{"formula": "3C-carborundum", "sg": "F-43m", "case": "complex formed by a boron substitutional on carbon and a boron substitutional on carbon, 3C polytype, charge -1, spin 1/2, about C2v symmetry, nucleus: Si with 4 C at 1.88 to 1.89 Å, 4.79 Å from the atom with the most spin, mean of 2 alike", "xc": "r²SCAN on HSE06 geometries", "remark": "the isotropic part lacks core polarization", "isotropic HFCC of ²⁹Si [MHz]": -5.09, "silicon-29 dipolar hyperfine coupling constant (A∥ − A_iso)/2 [MHz]": -1.62}